Computed values

At the r2SCAN meta-GGA level, AgAl4 (R-3m) shows a formation energy per atom of -0.01 eV atom⁻¹.
According to r2SCAN+rVV10, ilmenite CdTiO3 (R-3) has a lattice thermal conductivity along the most conductive direction at room temperature (BTE, r2SCAN) of 7.16 W/(m K).
At the r2SCAN meta-GGA level, CaMg₃GeN₄ (Cm) shows a shear modulus of elasticity of 69 GPa and an E-modulus of 174 GPa.
According to r2SCAN+rVV10, Na₁₂LiIn₆ (R3̄) has a mean atomic volume of 27.8 Å3/atom.